DFT results

crystal  symmetry  method  calculated energy band gap [eV]
BiIn3S4  #9  HSE06+D3  1.3
Sr14Nb6O29  #1  r²SCAN+rVV10  3.5
Au3Be4  I4/mmm  r²SCAN  0.0
CuCdSeI  Pna21  DD-r²SCANH with spin-orbit coupling  1.7